Calculated properties

| crystal | space group | system | theory | enthalpy relative to the Pmma structure [meV/atom] |
|---|---|---|---|---|
| ordered Sn0.5Ge0.5 | P6_3mc | at 6 GPa | PET-MAD-S 1.6 (machine-learned potential) | -30.48 |